Calculated properties

When GeCr2VSe2S4 (P1) is calculated with MACE-MPA-0 (machine-learned potential), the polycrystalline shear modulus in the Voigt-Reuss-Hill approximation is 32.68 GPa, the polycrystalline Young's modulus (Hill) is 83.70 GPa, the largest normal-mode wavenumber at the simulation cell's Brillouin-zone center is 286.7 1/cm, the formation energy referenced to the R3 phases of GeCr2VSe6 and GeCr2VS6 is 12.32 meV per atom, the polycrystalline Poisson's ratio ν (Hill average) is 0.281 and the vL (polycrystal) is 4.875 km s⁻¹.